We ran HSE12s on the neutral Ni vacancy (VNi) in cubic Ni-Ga compound Ni3Ga7 (Im-3m) (cell size N_atoms = 40) and found that its density of states within about 0.4 eV of the Fermi level is 0.185 states/eV per atom.

We ran DFT (PBEsol) on hexagonal scandium nickel germanide ScNi6Ge4 (P-6m2) and found that its density of states within about 0.4 eV of the Fermi level is 0.510 states/eV per atom.

When ZrNbSn2Te2Se6 (Pm) is calculated with rev-vdW-DF2, the density of states within about 0.4 eV of the Fermi level is 0.327 states/eV per atom and the energy of mixing from ZrNbSn2Te8 and ZrNbSn2Se8 in the Pm structure is 2.860 meV/atom.

When Ta3V3Pt2 (R32) is calculated with DFT (r2SCAN), the density of states within about 0.4 eV of the Fermi level is 1.080 states/eV per atom and the energy of mixing from V3Pt and Ta3Pt in the Pm-3n structure is 17.75 meV/atom.

When Zn substituting for Si (ZnSi) (site 5 of 5) in trigonal cobalt platinum nickel silicide CoPtNi2Si5 (P3m1) (on 1 of 20 sublattice sites) is calculated with hybrid DFT (HSE06), the density of states within about 0.4 eV of the Fermi level is 0.290 states/eV per atom.

When the neutral Ga vacancy (VGa) in tetragonal lanthanum palladium gallium nitride LaPdGaN (P4/nmm) (cell size N_atoms = 32) is calculated with hybrid DFT (HSE06), the density of states within about 0.4 eV of the Fermi level is 0.237 states/eV per atom.

When As substituting for Si in Co3Al3Si (R-3m) (1 in 4) is calculated with DFT (r2SCAN), the density of states within about 0.4 eV of the Fermi level is 0.383 states/eV per atom, the spin polarisation near the Fermi level is 13.36 % and the largest spin moment on one atom is 0.553 μB.

We ran LAK on Nb substituting for Ti (NbTi) in hexagonal Ti-Rh-Pt-Ga compound Ti2RhPtGa2 (P-6m2) (16.7% Nb substitution) and found that its density of states within about 0.4 eV of the Fermi level is 0.537 states/eV per atom.

When Ni substituting for Fe (NiFe) in D019 Fe3Ge (P6_3/mmc) (on 1 of 18 sublattice sites) is calculated with hybrid DFT (HSE06), the density of states within about 0.4 eV of the Fermi level is 0.335 states/eV per atom, the spin polarisation near the Fermi level is -23.84 %, the net spin moment of the cell is 46.71 μB and the largest spin moment on one atom is 2.942 μB.

When Ni substituting for Co (NiCo) (3-fold site) in trigonal Co-Ag compound CoAg (P-3m1) (25% Ni substitution) is calculated with DFT (LDA), the density of states within about 0.4 eV of the Fermi level is 1.093 states/eV per atom, the spin polarisation near the Fermi level is -69.30 %, the net spin moment of the cell is 5.637 μB and the largest spin moment on one atom is 1.685 μB.

When Ni2Zr3Ge4 (C2/m) is calculated with DFT (LDA), the density of states within about 0.4 eV of the Fermi level is 0.511 states/eV per atom.

When Pb substituting for Ga (PbGa) in cubic Fe-Ga compound Fe3Ga (Pm-3n) (on 1 of 8 sublattice sites) is calculated with DFT (r2SCAN), the density of states within about 0.4 eV of the Fermi level is 0.529 states/eV per atom, the spin polarisation near the Fermi level is -27.26 % and the largest spin moment on one atom is 2.604 μB.

When the neutral Ge vacancy (VGe) in tetragonal Ni5GeAs (P4/mmm) (cell size N_atoms = 28) is calculated with HSEsol (remark: doubtful: the average over energy may be far from the value at the Fermi level itself, and can even change the other way), the density of states within about 0.4 eV of the Fermi level is 0.221 states/eV per atom.

We ran DFT (PBEsol) on Ta substituting for Ti (TaTi) in tetragonal Ti-In compound Ti2In5 (P4/mbm) (on 1 of 8 sublattice sites) and found that its density of states within about 0.4 eV of the Fermi level is 0.618 states/eV per atom.

When Si substituting for Al (next to 5 Al, 2 Rh and 2 Ti) in Ti2RhCuAl8 (P4/mmm) (1 in 16) is calculated with DFT (r2SCAN), the density of states within about 0.4 eV of the Fermi level is 0.445 states/eV per atom.

We ran r2SCAN+rVV10 on a neutral Pd-on-In antisite defect (PdIn) in tetragonal palladium indium germanide Pd5InGe (P4/mmm) (cell size N_atoms = 28) and found that its density of states within about 0.4 eV of the Fermi level is 0.436 states/eV per atom.